| Formula | Space group | Functional | Excess of the smallest direct bandgap over the fundamental bandgap at the DD-r2SCANH level [eV] |
|---|---|---|---|
| Cs$_2$SnO$_2$ | P2$_1$/m, monoclinic | DD-r2SCANH with spin-orbit coupling | 0.01 |
| LiAgO | I4/mmm, tetragonal | DD-r2SCANH with spin-orbit coupling | 0.51 |